Simulation summary

- Si–N bond scission by NH4⁺/HF2⁻ in water for the Si(NHSiH3)2F-NHSiH3 cluster model of silicon nitride, 3 further explicit waters, etchant at 1 mol/L, its parts already together, associative path: LC-ωPBE-D3(BJ)/SMD//B3LYP-D4 (remark: this method missed its lab check) Gibbs energy of the product complex relative to the separated reactants (25 °C) -29.8 kJ/mol
- the aqueous cleavage of the Si-O bond of Si(OH)F2-OSi(OH)3 (a cluster model of SiO2) by F⁻, 3 further explicit waters, etchant at 1 mol/L, associative path: r2SCAN-D4/SMD//B3LYP-D4 (remark: this method missed its lab check) Gibbs energy of the product complex relative to the separated reactants (25 °C) -24.3 kJ/mol
- Ge-O bond breaking by HF(aq) in GeO2 modeled as a Ge(OGeH3)(OH)2-OGeH3 cluster, 3 further explicit waters, etchant at 1 mol/L, associative path: ωB97M-V/SMD//B3LYP-D4 (remark: this method missed its lab check) Gibbs energy of the product complex relative to the separated reactants (25 °C) 14.0 kJ/mol
- aqueous Si-Ge scission with HF2⁻ as the etching species (SiHF2-GeH3 cluster for SiGe), 3 further explicit waters, etchant at 1 mol/L, associative path: LC-ωPBE-D3(BJ)/SMD//B3LYP-D4 (remark: this method missed its lab check) Gibbs energy of the product complex relative to the separated reactants (25 °C) -115.4 kJ/mol
- aqueous cleavage of the Si-O bond of Si(OSi(OH)3)2F-OSi(OH)3 (a cluster model of SiO2) by HF, 3 further explicit waters, etchant at 1 mol/L, associative path: r2SCAN-D4/SMD//B3LYP-D4 (remark: this method missed its lab check) Gibbs energy of the product complex relative to the separated reactants (25 °C) 5.6 kJ/mol
- wet-etch reaction in which aqueous OH⁻ cleaves the Si-N bond of SiH(NH2)2-NHSiH3 (a molecular model of polysilazane or H-rich nitride), 3 further explicit waters, etchant at 1 mol/L, associative path: ωB97M-V/C-PCM//B3LYP-D4 (remark: this method missed its lab check) Gibbs energy of the product complex relative to the separated reactants (25 °C) -19.2 kJ/mol
- the aqueous cleavage of the Ge-Si bond of Ge(SiH3)(OH)2-SiH3 (a cluster model of SiGe) by F⁻, 2 further explicit waters, etchant at 1 mol/L, associative path: PBE0-D3(BJ)/SMD//B3LYP-D4 (remark: this method missed its lab check) Gibbs energy of the product complex relative to the separated reactants (25 °C) 5.4 kJ/mol
- splitting of Si(OH)2F-H at the Si-H bond by F⁻ under aqueous conditions, 3 further explicit waters, etchant at 1 mol/L, associative path: ωB97M-V/C-PCM//B3LYP-D4 (remark: this method missed its lab check) Gibbs energy of the product complex relative to the separated reactants (25 °C) -97.6 kJ/mol
- aqueous cleavage of the Si-N bond of Si(NH2)2(OH)-NHSiH3 (a cluster model of silicon nitride) by water (helped by acetic acid), 3 further explicit waters, etchant at 1 mol/L, associative path: PBE0-D3(BJ)/SMD//B3LYP-D4 (remark: this method missed its lab check) Gibbs energy of the product complex relative to the separated reactants (25 °C) -82.6 kJ/mol
- aqueous cleavage of the Si-N bond of Si(NH2)2-NH in the ring Si(NH2)2NH(SiH2NH)2 (a cluster model of silicon nitride) by F⁻, 3 further explicit waters, etchant at 1 mol/L, associative path: r2SCAN-D4/SMD//B3LYP-D4 (remark: this method missed its lab check) Gibbs energy of the product complex relative to the separated reactants (25 °C) -9.7 kJ/mol
- aqueous cleavage of the Si-N bond of Si(OSi(OH)3)(OH)2-NHSiH3 (a cluster model of nitride with silica on it) by F⁻, 3 further explicit waters, etchant at 1 mol/L, associative path: ωB97M-V/C-PCM//B3LYP-D4 (remark: this method missed its lab check) Gibbs energy of the product complex relative to the separated reactants (25 °C) -21.8 kJ/mol
- aqueous cleavage of the Si-N bond of Si(OH)3-NHSiH3 (a cluster model of silicon nitride) by water (helped by NH4⁺), 3 further explicit waters, etchant at 1 mol/L, associative path: ωB97M-V/SMD//B3LYP-D4 (remark: this method missed its lab check) Gibbs energy of the product complex relative to the separated reactants (25 °C) -7.0 kJ/mol
- aqueous cleavage of the In-O bond of In(OH)2(H2O)-OGa(OH)2(H2O) (a cluster model of an oxide of In, Ga, Zn or Sn, such as IGZO or ITO) by H3PO4, 3 further explicit waters, etchant at 1 mol/L, a path on which the metal first binds the new group: LC-ωPBE-D3(BJ)/SMD//B3LYP-D4 (remark: this method missed its lab check; includes the metal's uptake of water; the metal may hold too few waters; forms with a further bridge, which can be much lower, were left out) Gibbs energy of the product complex relative to the separated reactants (25 °C) -54.9 kJ/mol
- the aqueous cleavage of the Si-Si bond of Si(SiH3)(NH2)(OH)-SiH3 (a cluster model of silicon with nitrogen) by OH⁻, 3 further explicit waters, etchant at 1 mol/L, associative path: ωB97M-V/C-PCM//B3LYP-D4 (remark: this method missed its lab check) Gibbs energy of the product complex relative to the separated reactants (25 °C) -109.3 kJ/mol
- aqueous reaction Si(NH2)3-NH2 + HF + H3O⁺ (Si–N cleavage, silicon nitride cluster model), 3 further explicit waters, etchant at 1 mol/L, its parts already together, associative path: ωB97M-V/C-PCM//B3LYP-D4 (remark: this method missed its lab check) Gibbs energy of the product complex relative to the separated reactants (25 °C) -223.5 kJ/mol
- wet-etch step in which aqueous OH⁻ cleaves the Si-Si dimer bond of SiH-Si on the H-capped nine-atom Si(100) cage representing silicon, 3 further explicit waters, etchant at 1 mol/L, associative path: LC-ωPBE-D3(BJ)/SMD//B3LYP-D4 (remark: this method missed its lab check) Gibbs energy of the product complex relative to the separated reactants (25 °C) -53.1 kJ/mol